First-principles data

Calculations on Mg3CdS4 [P-43m] (-2.25% uniaxial strain along [001]) with DFT (r2SCAN) yield a density of 2.811 g/cm³, a mean distance to the nearest neighbour of 2.458 Å, a shortest distance from Mg to its first shell of neighbours of 2.446 Å, a longest distance from Mg to its first shell of neighbours of 2.446 Å and a mean transverse strain of 0.946 %. With r²SCAN+rVV10, we obtain for BiSc3Se4Te2 [#8] a density of 5.572 g/cm³, a mean distance to the nearest neighbour of 2.746 Å, a lattice constant a of 19.70 Å, a lattice constant b of 3.980 Å, a lattice constant c of 6.995 Å and a β of the conventional cell of 96.28 °.